Calculated properties

Ba$_{3}$Te$_{2}$S (#164); HSE06; high-frequency relative permittivity 5.02; refractive index n 2.24; birefringence magnitude 0.009; reflectivity below the band gap 0.146; electronic part of the polarisability (α$_{el}$) 32.3 Å³ per formula unit
CuCdF4 (I4/mcm); r2SCAN and HSE06; high-frequency relative permittivity 2.51; ionic dielectric constant ε$_{ion}$ 4.42; refractive index n 1.58; birefringence magnitude 0.023; reflectivity below the band gap 0.051; electronic part of the polarisability (α$_{el}$) 5.83 Å³ per formula unit
Li$_{2}$SnTeO$_{6}$ (#34); r2SCAN; high-frequency relative permittivity 3.52; ionic dielectric constant ε$_{ion}$ 9.53; refractive index n 1.88; birefringence magnitude 0.123; reflectivity below the band gap 0.093; electronic part of the polarisability (α$_{el}$) 11.9 Å³ per formula unit
lithium silicofluoride (Li$_{2}$SiF$_{6}$) (#150); HSE06; high-frequency relative permittivity 1.91; refractive index n 1.38; birefringence magnitude 0.007; reflectivity below the band gap 0.026; electronic part of the polarisability (α$_{el}$) 4.80 Å³ per formula unit
CuHg$_{2}$BS$_{4}$ (#82); r2SCAN; high-frequency relative permittivity 10.1; ionic dielectric constant ε$_{ion}$ 8.95; refractive index n 3.17; birefringence magnitude 0.311; reflectivity below the band gap 0.271; electronic part of the polarisability (α$_{el}$) 27.6 Å³ per formula unit
silver copper titanium sulfide Ag$_{2}$Cu$_{2}$TiS$_{4}$ (#121); r2SCAN; high-frequency relative permittivity 7.33; ionic dielectric constant ε$_{ion}$ 1.47; refractive index n 2.71; birefringence magnitude 0.072; reflectivity below the band gap 0.212; electronic part of the polarisability (α$_{el}$) 28.9 Å³ per formula unit
calcium tungsten oxide Ca$_{2}$W$_{3}$O$_{8}$ (#8); HSE06; high-frequency relative permittivity 5.20; refractive index n 2.28; birefringence magnitude 0.611; reflectivity below the band gap 0.152; electronic part of the polarisability (α$_{el}$) 22.8 Å³ per formula unit
copper chromium vanadium selenide CuCr$_{4}$VSe$_{8}$ (#216); r2SCAN and HSE06; high-frequency relative permittivity 12.4; ionic dielectric constant ε$_{ion}$ 3.72; refractive index n 3.52; birefringence magnitude 0.000; reflectivity below the band gap 0.311; electronic part of the polarisability (α$_{el}$) 54.9 Å³ per formula unit